Simulation summary

Si dangling-bond defect of the N_2O≡Si type near the interface of Si2N2O on Si(001), 3.5 Å into the amorphous Si2N2O from interface 1
functional: HSE06
remark: one site in one model; one charge is only metastable; this method missed its lab check
trap energy E_T − E_V for the 0/-1 transition, with respect to the a-Si2N2O valence band: 2.98 eV
trap level (0/-1) below E_C of a-Si2N2O: 2.03 eV